At the SevenNet-l3i5 (machine-learned potential) level, Cr2S6Ta in P-31m (remark: doubtful: it includes the strain energy of another functional's geometry) shows an E_form of -0.76 eV per atom.
At the r²SCAN+SOC level, BCuSSe in Cc (remark: doubtful: it includes the strain energy of another functional's geometry) shows an E_form of -0.31 eV per atom.
According to r²SCAN+rVV10, a two-dimensional structure of AuInTe2 in Pccm (1L) has an E_form of -0.14 eV per atom.
According to r²SCAN, B2CaO6Si in R-3 has an E_form of -2.93 eV per atom.
According to vdW-DF2, BiCuSnTe3 in P21/m (remark: doubtful: it includes the strain energy of another functional's geometry) has an E_form of 0.05 eV per atom.
According to PET-OMAD-S (machine-learned potential), C3TaVW in P3m1 has an E_form of -0.33 eV per atom.
At the rMS-RPBEl level, B2BaRh2 in I4/mmm (remark: doubtful: it includes the strain energy of another functional's geometry) shows an E_form of -0.48 eV per atom.
According to r²SCAN+SOC, Au4CaPdPt in I-4m2 has an E_form of -0.43 eV per atom.
According to MACE-MPA-0 (machine-learned potential), AlLa4O12Y3 in P-1 has an E_form of -3.53 eV per atom.
At the MACE-MPA-0 (machine-learned potential) level, Al4CoCu3 in P4/mmm shows an E_form of -0.30 eV per atom.
According to PET-OMat-S (machine-learned potential), MgCd2STeSe in C2/c has an E_form of -0.62 eV per atom.
According to GGA-PBEsol, O6SnSrTe in P312 has an E_form of -1.86 eV per atom.